DFT results

Q: What does HSE06+D3 give for C2H4S2 [Pna2_1, #33]?
A: The calculated energy gap is 3.17 eV.